With DFT (r2SCAN), we obtain for CaGa2SiO6 (C2/c) a mass per unit volume of 3.99 g/cc.